Simulation summary

| Crystal | Case | Method | Remark | (-/+) thermodynamic transition level below the conduction band edge [eV] |
|---|---|---|---|---|
| N on O's site in amorphous InGaZnO4 of low density (5.24 g/cm³) | at an O site originally bonded to Ga at 1.86 Å, Ga at 1.88 Å, Zn at 2.04 Å | HSE06 (relaxed in HSE06) | a learned potential made the glass; not checked against measurements, and a related check on crystals missed; the RPA puts such levels lower in energy; one site in one model | 1.04 |